Simulation summary

According to r2SCAN, FeCuC (P-1) has a total magnetic moment per atom of 0.89 μB/atom.

At the r2SCAN level, Li3YMn2Zr2N6 (Cm) shows a total magnetic moment per atom of 0.00 μB/atom.

According to r2SCAN, CaGe4In3 (Im-3m, no. 229) has a total magnetic moment per atom of 0.00 μB/atom.

At the r2SCAN+rVV10 level, ordered Hg0.6Cd0.4Te (C2, no. 5) shows a total magnetic moment per atom of 0.00 μB/atom.

At the r2SCAN level, Ba6F36HIn6Li6NO (P1, no. 1) shows a total magnetic moment per atom of 0.00 μB/atom.

According to r2SCAN, AgAl2Cr (P4/nmm, no. 129) has a total magnetic moment per atom of 0.00 μB/atom.

At the r2SCAN+rVV10 level, AgPtSe2 (R3m, no. 160) shows a total magnetic moment per atom of 0.00 μB/atom.

According to HSE06, Sr3IrO5 (C2/c) has a total magnetic moment per atom of 0.00 μB/atom.

According to r2SCAN+U+rVV10, Ni2O6RuSn (Pmn21, no. 31) has a total magnetic moment per atom of 0.00 μB/atom.

According to r2SCAN+U, MnO2 (Pa-3, no. 205) has a total magnetic moment per atom of 0.00 μB/atom.

According to r2SCAN, CdFe3Ir (P2/m, no. 10) has a total magnetic moment per atom of 1.81 μB/atom.

At the r2SCAN level, Y9Sb7O24 (R3m) shows a total magnetic moment per atom of 0.00 μB/atom.

According to r2SCAN, B2CaH8 (P-4n2, no. 118) has a total magnetic moment per atom of 0.00 μB/atom.

According to r2SCAN, AgCoRuScSr (Pm, no. 6) (remark: the magnetic order is undecided) has a total magnetic moment per atom of 0.38 μB/atom.

According to r2SCAN, NNi9 (I4/mmm, no. 139) (remark: the magnetic order is undecided) has a total magnetic moment per atom of 0.00 μB/atom.

According to r2SCAN, Ba2HfNb4O9 (P4/mmm) has a total magnetic moment per atom of 0.00 μB/atom.